* monoclinic ZrO2, (Cl_O + La_Zr) complex, charge +1, spin 1/2, on the O site with 3 Zr at a mean 2.09 Å, about C1 symmetry, nucleus: Zr with 6 O at 2.03 to 2.32 Å and 1 Cl at 2.49 Å, 2.32 Å from the atom with the most spin: DD-PBE0 on HSE06 geometries (remark: this charge is never the stable one; the isotropic part is numerically unsure by about 3 MHz; the isotropic part lacks core polarization) ⁹¹Zr isotropic hyperfine coupling constant 6.94 MHz
* alpha-quartz SiO2, (B_Si + P_Si) complex, net spin moment: 1 μB for charge -1, 0 μB for charge -2, metastable defect configuration for charge -1: HISS (remark: one charge is never the lowest (negative U); the pair isn't bound at some charges; this method missed its lab check) (2-/1-) level relative to the valence band maximum 6.66 eV, (2-/1-) level's depth below the conduction band minimum 2.32 eV
* Ge_i in a-SiBCN:H (8% H), ground-state site in each structural model, averaged over models: HSE06 on r2SCAN geometries (remark: not checked against measurements; the glass is a bond-switching model; the guest binds to a flaw of the glass in some cells; a charge between them is left out, as it didn't stay on the guest) (0/2+) level relative to the valence band maximum 1.19 eV
* bare Si(100), with buckled dimers (p(2×2)), Si atom (in C4H12NSi; bonded to 2 H and N, and to Si of the surface) of reacted SiH2(NEt2)2 (split into C4H12NSi (on Si) and C4H10N (on Si)), coverage 0.42 per nm²: r2SCAN on r2SCAN+rVV10 geometries (remark: other products may be lower) Q_Bader of Si (ground state) 1.74 e, Bader charge on core-ionised Si, counting the hole's positive charge 1.05 e, adsorbate's uptake of Bader electrons in response to core ionisation (overstates the charge transfer) 0.70
* bare Mo(110), band of the C-H stretch of CH3 bonded to C (the lower in wavenumber of 2 such; one mode per cell) at the reacting site before the step Et* → CH2=CH2* + H* (earlier: Et is adsorbed alone), 1.1 nm² cell: PBEsol (remark: such values missed their lab check in r2SCAN+rVV10) wave number (harmonic) 2140 cm^-1
* unsupported slab model of β-Ga2O3(100) built from 6 cation layers of the C2/m crystal, Miller indices for a 12.2 × 3.0 × 5.8 Å cell, 2×1 supercell, unpassivated, 2 Zn_Ga + 1 V_O per 35 Å² cell, dopants in the surface cation layer: r2SCAN+rVV10 (remark: not checked against measurements) mean change on doping in the bond vectors of cation layer 1, counted from the face near the dopants 0.64 Å, mean change on doping in the bond vectors of cation layer 2, counted from the face near the dopants 0.06 Å, mean change on doping in the bond vectors of cation layer 3, counted from the face near the dopants 0.01 Å, mean change on doping in the bond vectors of cation layer 4, counted from the face near the dopants 0.00 Å, mean change on doping in the bond vectors of cation layer 5, counted from the face near the dopants 0.00 Å, mean change on doping in the bond vectors of cation layer 6, counted from the face near the dopants 0.00 Å
* clean InAs(110), surface In atom (bonded to 3 As, and to O of the adsorbate; 0.2 Å below the adsorbate-free surface's top heavy atom) beside the adsorbed product of the step H2O → OH* + H* (H2O dissociates at a bond to H), adsorbate coverage of 0.64 per nm²: PBEsol ΔSCF on r2SCAN+rVV10 geometries (remark: its lab check passed, but had no case like this; its calibration, in a metal, may not carry over; the product may have lower forms) In 3d5/2 core-level binding energy (CLBE, from the surface's pre-adsorption vacuum level, aligned to one measured peak) 448.69 eV
* amorphous InGaZnO4 slab bearing 6.9 OH per square nanometer of surface, band of the antisymmetric Si-Cl stretch of Cl bonded to Si (3 modes per cell) at the reacting site after the step O-H* + Si2Cl6 → O-Si(SiCl3)Cl2* + HCl (SiCl3 = trichlorosilyl), 1.2 nm² surface cell: r2SCAN+rVV10 (remark: one small patch, and a learned potential made the glass; the product may have lower forms) mean bond distance of the stretching bonds 2.051 Å, Cartesian interatomic force constant along the bond 14.4 eV/Å², contribution of the assigned motion to the band 76 %
* Hf(CpH)(NH2)Cl2 adsorbed on Hf/N-terminated HfN(100): rev-vdW-DF2 Bader charge on the adsorbate (net) -1.06 e, Δφ on adsorption at 1.03 nm² per adsorbate 0.57 eV, maximum harmonic vibrational wavenumber of the adsorbate 3444 cm^-1
* free-standing slab model of the anatase (I41/amd) TiO2 (110) surface containing 12 cation layers, 3 H2O adsorbed on each surface per 25 Å² cell: one-shot HSE06 on r2SCAN+rVV10 orbitals and geometries (remark: not checked against measurements; these methods wrongly put other TiO2 phases below rutile) total energy referenced to the bulk P42/mnm rutile phase and isolated H2O molecules (T = 0 K) -232.7 meV per cation, parent-crystal energy referenced to the bulk P42/mnm rutile phase -90.5 meV per cation
* Ti2AlN in P63/mmc, MAX phase, [10-10] uniaxial tension, transverse stresses relaxed: r2SCAN volumetric strain at a tensile strain of 1% 0.6 %, volumetric strain at a tensile strain of 2.5% 1.5 %, volumetric strain at a tensile strain of 5% 3.0 %, volumetric strain at a tensile strain of 7.5% 4.5 %, volumetric strain at a tensile strain of 10% 5.9 %, volumetric strain at a tensile strain of 12.5% 7.4 %
* Pt(111) (clean surface), surface Pt atom (bonded to 9 Pt, and to C of the adsorbate; 0.1 Å above the adsorbate-free surface's top heavy atom; one of 5 alike) beside the adsorbed product of the step W(CO)6 → W(CO)5* + CO*, adsorbate coverage of 0.94 per nm²: r2SCAN+rVV10 (remark: the program warned about the relaxation's electronic state; the product may have lower forms) shortest Pt-Pt bond distance 2.74 Å, Pt-Pt bond length (max) 2.87 Å, substrate–adsorbate bond distance d(Pt–C) 2.10 Å
* W-doped Σ7 (321)[-111] symmetric tilt grain boundary in fcc Cu, solute swapped for a Cu atom 1.8 Å from the plane of the boundary, one per 0.96 nm² of boundary area: r2SCAN (remark: this method missed its lab check) segregation energy ΔE_seg from a bulk Cu substitutional site (negative if bound) -0.47 eV
* dissociation of adsorbed IrH(PF3)4 into adsorbed Ir(PF3)4 and H on PF3-precovered Ir(111) (1.9 PF3 per nm²), supercell area of 1.61 nm²: harmonic transition-state theory on r2SCAN+rVV10//rev-vdW-DF2 (remark: the same calculation in rev-vdW-DF2 missed its lab check on clean surfaces' barriers; an adsorbed state may be short-lived; only a state on top of the layer, and a chemisorbed one may have been missed; no saddle, as the path falls straight to the products; may be too fast, as any rise to the separated fragments isn't counted; further bonds break past the saddle) 200 °C forward rate constant, log10(k/s⁻¹) 13.0, 300 °C forward rate constant, log10(k/s⁻¹) 12.8, 400 °C forward rate constant, log10(k/s⁻¹) 12.6
* baddeleyite-type HfO2, (F_O + Nb_Hf) complex, charge -1, spin 1/2, on the O site with 3 Hf at a mean 2.08 Å, about C1 symmetry, nucleus: Hf with 7 O at 2.08 to 2.25 Å, 3.21 Å from the atom with the most spin: PBEsol on HSE06 geometries (remark: hardly checked against measurements for such a metal; this charge is never the stable one; the isotropic part lacks core polarization) ¹⁷⁷Hf isotropic hyperfine parameter a_iso 3.45 MHz, ¹⁷⁷Hf dipolar HFC A_dip (A∥ = A_iso + 2A_dip) -0.96 MHz
* amorphous gallium zinc oxide with an atomic Ga:Zn ratio of 5:1, O atom (bonded to 3 Ga at 1.80 to 2.05 Å), quenched sample no. 8, free of defects: r2SCAN with semicore states (remark: such values missed their lab check; a learned potential made the glass) C_Q(¹⁷O) -4.28 MHz
* amorphous In-Ga-Zn-O (In:Ga:Zn = 1:3:6), O atom (bonded to 1 Ga and 2 Zn; 2.81 Å from the defect) at interstitial H (charge -1; as H on metal; nearest metals Zn at 1.6 Å, Zn at 1.8 Å, Ga at 2.5 Å, Zn at 3.1 Å and Zn at 3.3 Å): HSE06 on r2SCAN geometries (remark: such values missed their lab check; a learned potential made the glass; usually not the lowest form at this charge) C_Q(¹⁷O) -5.36 MHz
* CuCl(110), reaction Cu(CNCH3)* + Cl* → Cu vacancy + CuCl(CNCH3)(g) at a top Cu atom (originally bonded to 3 Cl), 1.60 nm² cell: HSE06-D3(BJ)//r2SCAN+rVV10 (remark: not checked against measurements; the whole slab distorted, so it may not be the real surface) energy to desorb the etch product 1.94 eV
* amorphous In-Ga-Zn oxide (In:Ga:Zn = 1:4:1), O atom (bonded to 2 Ga; to 1 In and 2 Ga without the defect; 3.74 Å from the defect) at interstitial H (charge -1; as a hydroxyl; nearest metals Ga at 2.4 Å, Ga at 2.5 Å, In at 2.5 Å, Ga at 3.3 Å and Ga at 3.5 Å): r2SCAN (remark: such values missed their lab check; a learned potential made the glass; the structure isn't a minimum in HSE06; metals trap two of the electrons, and in HSE06 such forms are almost never as stable as charge +1; includes a lasting rearrangement of the glass; the sign means little, as η is near 1) C_Q(¹⁷O) 4.80 MHz, quadrupolar asymmetry parameter ηQ 0.98
* β-Ga2O3 in C2/m, Os_Ga, at the Ga site with 6 O neighbors (average distance 2.00 Å), spin moment 3 μB in the +2 charge state and 2 μB in the +1 charge state: HSE06 (remark: such barriers missed their lab check, and real ones can be far lower) classical barrier to electron trapping by the defect in charge state +2, from configuration-coordinate curves 0.59 eV, Marcus-theory energy barrier to electron capture, initial charge +2 0.61 eV
* substitutional C on the O site plus added H near the a-SiO2/a-InGaZnO4 heterointerface (interface model 2), d_int = 6.6 Å (in a-InGaZnO4, from interface #1): HSE06 (remark: one site in one model; a metastable level; the glass itself may hold the carrier; the passivant doesn't stay bonded at the defect; the defect moves or rebonds away from this site; a nearby site is lower; a lower state of another sort isn't counted; includes a wider rearrangement of the stack; an unsure charge correction; its depth differs with its charge; this method missed its lab check) E(+5/+4) − EV, with EV of amorphous InGaZnO4 1.69 eV
* GeO2 on (001) germanium, Ge atom (bonded to 1 H at 1.51 Å, 1 O at 1.76 Å and 2 Ge at 2.43 to 2.45 Å; 0.9 Å into the Ge from the interface) in a stack: PBEsol ΔSCF on HSE06 geometries (remark: atoms' shifts narrowly missed their lab check; one small model of the interface) EB − ⟨EB⟩ for Ge 2p (average taken inside the Ge layer) 0.31 eV, Ge 2p binding-energy shift in the initial-state approximation, referenced to the mean line inside the germanium -0.18 eV, core-hole screening contribution to the Ge 2p shift with respect to the average line inside the elemental germanium 0.49 eV
* Ti2N in P42/mnm, phosphorus trapped by the nitrogen vacancy, P coordinated by 6 Ti, vacancy formation energy included, P referenced to P2 gas and removed N to elemental N: PBEsol on rescaled r2SCAN geometries (remark: not checked against measurements) heat of solution without zero-point correction 2.20 eV, solution energy including r2SCAN zero-point energy 2.27 eV
* theta-Al2O3 in C2/m, Ga on Al's site next to a vacancy of O, in its lowest form at each charge: HSE06 (remark: not checked against measurements) lowest principal value of the force dipole tensor at defect charge q = 0 (positive when it dilates the crystal) -5.7 eV, median of the three elastic dipole tensor eigenvalues for the defect with charge 0 (positive when the crystal tends to expand) 1.5 eV, maximum eigenvalue of the elastic dipole tensor Pij for q = 0 (positive = expansive) 3.0 eV
* Rh in Fm-3m, random distribution of F on the Rh sublattice, defect-to-lattice-site ratio 5.8:100: PBEsol (remark: many defects may have changed form on relaxing) density of states at the Fermi level 1.3 states/(eV atom)
* wurtzite ZnO in P63mc, As on Zn's site, net spin 0 μB at charge +3 and 1 μB at charge +2: HSE06 (remark: one charge is never the lowest (negative U); such energies were too low in their lab check) vertical excitation energy from the defect level to the CBM, initial charge state +2 1.89 eV, vertical emission energy for radiative capture of a hole by the defect in charge state +2 0.65 eV
* Al3Zr in I4/mmm, unsupported (001) film with a thickness of 5.38 nm, made, D0₂₃ structure, 37 atomic layers, Al-terminated on both faces with the cut 2.14 Å above the next Al/Zr layer, 300 K, current along [110]: PBEsol on rescaled r2SCAN geometries (remark: not checked against measurements) ballistic Landauer conductance per width 30.1 G₀/nm, conductance per unit cross-section in the ballistic limit 0.435 ×10¹⁵ S/m², ballistic conductance per unit area relative to bulk 1.00, conductivity ratio σ/σ_bulk assuming equal, constant relaxation times 0.937
* MgZn3Se4 in P-43m, Ni on Zn's site, an ordered alloy: r2SCAN shortest Ni–Se separation, defect charge +1 2.37 Å, nickel displacement from the lattice site in the +1 charge state 0.01 Å, shortest Ni–Se separation, defect charge 0 2.41 Å, nickel displacement from the lattice site in the 0 charge state 0.13 Å, shortest Ni–Se separation, defect charge -1 2.41 Å, nickel displacement from the lattice site in the -1 charge state 0.01 Å
* V_Si near the interface of HfO2-capped SiO2 on Si0.75Ge0.25(001) strained to Si, 4.5 Å into the Si0.75Ge0.25 from interface 4, the lower (001) face of Si0.75Ge0.25 against SiO2, at a site bonded to 1 Ge + 3 Si, Fermi level at the VBM of Si0.75Ge0.25, against Si: r2SCAN (remark: one site in one model; includes a wider rearrangement of the stack; not converged with the cell's size; not checked against measurements) formation energy, charge state +1 3.35 eV, formation energy, charge state -1 3.28 eV, formation energy, charge state -2 3.81 eV
* bixbyite In2O3 in Ia-3, N on O's site next to Sn on In's site, charge +1, spin 1/2, on the In site with 6 O at a mean 2.18 Å, about C1 symmetry, nucleus: In with 5 O at 2.13 to 2.33 Å and 1 N at 2.22 Å, 2.22 Å from the atom with the most spin: HSE06 (remark: the isotropic part lacks core polarization) A_iso(¹¹⁵In) -143 MHz, axial component of the ¹¹⁵In hyperfine tensor, (A∥ − a_iso)/2 -3.34 MHz
* amorphous indium zinc oxide with an atomic In:Zn ratio of 1:3, O atom (bonded to 1 In and 3 Zn; 3.12 Å from the defect) at an O vacancy with one H 2.1 Å away (charge -1; as H on metal; the missing O was bonded to 2 In and 2 Zn; the metals nearest to the vacant site are Zn at 1.7 Å, In at 2.0 Å, Zn at 2.3 Å, In at 2.6 Å and Zn at 2.6 Å): HSE06 on r2SCAN geometries (remark: such values missed their lab check; a learned potential made the glass; it may ionize in a larger cell; metals trap two of the electrons, and in HSE06 such forms are almost never as stable as charge +1; the sign means little, as η is near 1) C_Q(¹⁷O) -2.57 MHz
* initially bare TiN(100), after adding 8.4 Cl per nm², one impact of a neutral 25 eV Ar atom, perpendicular impact 0.1 Å from the topmost atom (Cl), trajectory 0.10 Å from Cl at +2.2 Å relative to the top and 0.10 Å from Ti at the top, substrate T = 0 K, depth referenced to the highest host atom, negative values above it: r2SCAN molecular dynamics (remark: one trajectory, not a mean) slab KE at t = 1.2 fs 0.00 eV, slab KE at t = 7.1 fs 0.00 eV, slab KE at t = 13.1 fs 0.02 eV, slab KE at t = 19.4 fs 0.73 eV, slab KE at t = 26.1 fs 6.94 eV, slab KE at t = 35.5 fs 11.29 eV